compound, space group, system, functional, remark, result
clean Mo(110), -, "band of the wag of H bonded to Mo and Si (one mode per cell) at the reacting site before the step Cl* + SiH3* → SiH3Cl (earlier: SiH3Cl dissociates at its bond to Cl), A_cell = 1.1 nm²", GGA-PBEsol, such values missed their lab check in r2SCAN+rVV10, ω_harm 298 cm-1
OH-terminated α-cristobalite SiO2(101) with 4.9 single Si-OH groups per nm², -, "band of the bend of OH bonded to Si (the higher in wavenumber of 2 such; one mode per cell) at the reacting site after the step Zn-O-H* + Hf(NMe2)4 → Zn-O-Hf(NMe2)3* + HNMe2 (earlier: ZnMe2 binds at O-H and loses Me as CH4, then H2O replaces the grafted group's Me with OH, releasing CH4), A_cell = 1.6 nm²", r2SCAN+rVV10, such values missed their lab check in r2SCAN+rVV10; the product may have lower forms, ω_harm 1182 cm-1; harmonic frequency of the deuterated isotopologue (D replacing H) 867 cm-1
AlN(10-10) (bare), -, "band of the antisymmetric C-H stretch of CH3 bonded to N (the highest in wavenumber of 3 such; one mode per cell) at the reacting site after the step Hf(NMe2)4 → Hf(NMe2)3* + NMe2*, A_cell = 0.9 nm²", r2SCAN+rVV10, the product may have lower forms, ω_harm 3107 cm-1; 0→1 transition wavenumber (Morse oscillator estimate) 2975 cm-1; harmonic frequency of the deuterated isotopologue (D replacing H) 2300 cm-1
hafnium(IV) silicate, I4_1/amd, "complex of La incorporated on the Hf sublattice and B incorporated on the Si sublattice (La(Hf)–B(Si)), charge 0, Cs symmetry, local vibrational mode: the highest of 3", r²SCAN, "its lab check passed, but had no case like this", harmonic vibrational wavenumber 1232 cm-1; harmonic LVM frequency for ¹⁰B instead of ¹¹B at the defect B site 1271 cm-1
β-Si3N4(0001) with NH2 and NH coverages of 6.0 and 6.0 nm⁻², -, "band of the C-C stretch of CH3 bonded to C (mixed with the C-C stretch of C bonded to three C and Ru; the lower in wavenumber of 2 such; one mode per cell) at the reacting site after the step Ru(dmbd)(CO)3 → Ru(dmbd)(CO)2* + CO (dmbd = 2,3-dimethylbutadiene), A_cell = 1.5 nm²", rev-vdW-DF2, such values missed their lab check in r2SCAN+rVV10; the product may have lower forms, ω_harm 717 cm-1
H-covered Si(111) surface, -, "band of the bend of GeH bonded to three Si (4 modes per cell) at the reacting site before the step H* + H* → H2(g) (at two neighbouring top atoms (Ge-H and Ge-H)), A_cell = 1.2 nm²", r2SCAN+rVV10, -, harmonic freq. (intensity-weighted avg.) 572 cm-1; harmonic frequency of the deuterated isotopologue (D replacing H) 409 cm-1
amorphous InGaZnO4 with 6.9 OH/nm², -, "band of the Si-H stretch of SiH3 bonded to O (the highest in wavenumber of 3 such; one mode per cell) at the reacting site before the step O-H* + O-SiH3* → (O)2SiH2* + H2 (earlier: SiH3(NiPr2) binds at O-H and loses NiPr2 as HNiPr2), A_cell = 1.2 nm²", GGA-PBEsol, "such values missed their lab check in r2SCAN+rVV10; one small patch, and a learned potential made the glass", ω_harm 2156 cm-1
wurtzite ZnO, P63mc, "N on O's site next to S on O's site, charge -1, C1 symmetry, local vibrational mode: the 2nd highest of 4", r²SCAN, "its lab check passed, but had no case like this", harmonic vibrational wavenumber 642 cm-1; harmonic vibrational frequency with the defect's ¹⁴N replaced by ¹⁵N 624 cm-1
hydroxylated (-111)-oriented monoclinic HfO2 surface with 2.3 × 10¹⁴ terminal and 2.3 × 10¹⁴ bridging OH per cm², -, "band of the Al-O stretch of OH bonded to Al and Hf (mixed with the rock of CH2 bonded to Al and C; one mode per cell) at the reacting site after the step O-H* + AlEt3 → O-AlEt2* + C2H6, A_cell = 1.3 nm²", rev-vdW-DF2, such values missed their lab check in r2SCAN+rVV10; the product may have lower forms, ω_harm 598 cm-1
OH-terminated α-Al2O3(0001) with 15.3 bridging OH nm⁻², -, "band of the O-H stretch of weakly hydrogen-bonded OH bonded to two Al (3 modes per cell) at the reacting site after the step O-H* + HfBr4 → O-HfBr3* + HBr, A_cell = 1.4 nm²", r2SCAN+rVV10, such values missed their lab check in r2SCAN+rVV10; the product may have lower forms, harmonic freq. (intensity-weighted avg.) 3693 cm-1; harmonic frequency of the deuterated isotopologue (D replacing H) 2690 cm-1
c-diindium trioxide, -, "complex of N incorporated on the O sublattice and Mo incorporated on the In sublattice (N(O)–Mo(In)), charge +2, C1 symmetry, local vibrational mode: the 3rd highest of 4 found about its light atoms, mostly of atoms other than the defect's N, in a phonon gap", PBEsol at r2SCAN's lattice, "its lab check passed, but had no case like this", harmonic vibrational wavenumber 275 cm-1
MgO, Fm-3m, "B on Mg's site next to Sc on Mg's site, charge -1, Cs symmetry, local vibrational mode: the only one, mainly a stretch of O-B", RPBE at r2SCAN's lattice, "its lab check passed, but had no case like this", harmonic vibrational wavenumber 1040 cm-1
ZB gallium monoarsenide, -, "complex of Li in an interstitial position and Be incorporated on the Ga sublattice (Li(i)–Be(Ga)), charge 0, C3v symmetry, local vibrational mode: the highest of 4", RPBE at r2SCAN's lattice, may depend on the cell's size and k-points, harmonic vibrational wavenumber 587 cm-1
otherwise H-terminated Ge(110), -, "band of the wag of BH2 bonded to two Ge (one mode per cell) at the reacting site after the step B2H6(g) → BH3* + BH3(g) (at two bonded surface atoms (bare Ge and bare Ge)), A_cell = 1.4 nm²", GGA-PBEsol, the product may have lower forms, ω_harm 661 cm-1
monoclinic zirconium(IV) oxide, -, "complex of Ti incorporated on the Zr sublattice and N incorporated on the O sublattice (Ti(Zr)–N(O)), charge +4, at a 3-fold site of O, C1 symmetry, local vibrational mode: the highest of 2, mainly a stretch of O-N", PBEsol at r2SCAN's lattice, "its lab check passed, but had no case like this", harmonic vibrational wavenumber 1128 cm-1
clean Ru(0001), -, "band of the antisymmetric C-H stretch of CH3 bonded to C (3 modes per cell) at the reacting site after the step AlMe2(OiPr) → AlMe(OiPr)* + Me*, A_cell = 1.0 nm²", rev-vdW-DF2, such values missed their lab check in r2SCAN+rVV10; the product may have lower forms, harmonic freq. (intensity-weighted avg.) 3020 cm-1